Calculated properties

1. Zr5C3Sn2 [C2/m, no. 12], substitutional B on the C site (site 2 of 2), 1 out of 9: PET-OMat-S (machine-learned potential) substitution energy 0.94 eV
2. Co4Ir3 [P-1, no. 2]: MACE-MPA-0 (machine-learned potential) shear modulus (Hill average) 152.3 GPa, Young's modulus (Hill average) 384.4 GPa, Poisson's ratio (Hill average) 0.262, longitudinal speed of sound in a polycrystal 5.561 km/s, transverse speed of sound in a polycrystal 3.157 km/s, elastic Debye temperature 448.9 K
3. Mg3CdO4 [Pmn21], Cu substituting for Mg (site 2 of 2), 1 in 12: r2SCAN lattice constant a 6.754 Å, lattice constant b 5.746 Å, lattice constant c 5.267 Å, mean distance from the doped site to its 4 nearest neighbours 1.987 Å, change in volume per atom -0.220 %
4. In5Hf2, slab cut parallel to the (100) plane, roughly 10 angstroms thick: rev-vdW-DF2 density of states within about 0.2 eV of the Fermi level 0.755 states/eV per atom
5. InSb, neutral Sb monovacancy, supercell size: 32 atoms: r2SCAN mean outward shift of the defect site's first shell of neighbours -0.349 Å, largest shift of a host atom 0.349 Å
6. Pb2HgBr4 [C2/m, no. 12], (001) surface, thickness t = 7.2 Å: HSE12s electron affinity 4.57 eV
7. TlKSe2 [I4/mcm, no. 140], (100) surface, thickness t = 12.0 Å: HSE06 electron affinity 3.96 eV
8. InAl3P4 [Pmm2]: vdW-DF3-opt2 calculated band gap 1.48 eV